Calculations on NiAgCu<sub>12</sub>Ge<sub>2</sub> (Imm2, #44) (-3.6% (001) biaxial strain) with PBEsol yield a near-Fermi-level density of states (DOS, window half-width ≈ 0.4 eV) of 0.337 states/eV per atom, a strain-induced change in total energy of 25.06 meV atom⁻¹ and a ⟨σ<sub>∥</sub>⟩ (tension positive) of -9.178 GPa.
With r2SCAN-L, we obtain for In<sub>3</sub>S<sub>4</sub> (Fd-3m, #227) (uniaxial ε_[001] = +1%, ε<sub>⊥</sub> = 0) a near-Fermi-level density of states (DOS, window half-width ≈ 0.4 eV) of 0.348 states/eV per atom.
With SCAN+rVV10, we obtain for W<sub>2</sub>TiMoTe<sub>8</sub> (P3m1, #156) a near-Fermi-level density of states (DOS, window half-width ≈ 0.4 eV) of 0.268 states/eV per atom.
With r2SCAN, we obtain for CrInTe<sub>4</sub> (P2/m, #10) (uniaxial [010] strain of -4.5%) a near-Fermi-level density of states (DOS, window half-width ≈ 0.4 eV) of 0.416 states/eV per atom and a largest local magnetic moment (spin contribution) of 2.694 μ_B.
With PBEsol, we obtain for MnAgCu<sub>2</sub> (R-3m, #166) (P = 5 GPa) a near-Fermi-level density of states (DOS, window half-width ≈ 0.4 eV) of 0.433 states/eV per atom and a largest local magnetic moment (spin contribution) of 3.608 μ_B.
With PBEsol, we obtain for ordered Ta<sub>0.5</sub>Nb<sub>0.5</sub>Co<sub>2</sub> (P-3m1, #164) a near-Fermi-level density of states (DOS, window half-width ≈ 0.4 eV) of 1.427 states/eV per atom, a spin polarization ratio near the Fermi energy of -5.79 %, a Voigt–Reuss–Hill shear modulus of 106.2 GPa, an elastic stiffness coefficient c<sub>11</sub> of 423.8 GPa, an elastic stiffness coefficient c<sub>12</sub> of 155.2 GPa and an elastic stiffness coefficient c<sub>13</sub> of 176.0 GPa.
With HSE06, we obtain for Zr3TiSe2Te6 (P2/m) a near-Fermi-level density of states (DOS, window half-width ≈ 0.4 eV) of 0.179 states/eV per atom.
Calculations on C18H10F2N2O4 (P-1) (at 2 GPa) with r2SCAN+D3(BJ) yield a near-Fermi-level density of states (DOS, window half-width ≈ 0.4 eV) of 0.078 states/eV per atom.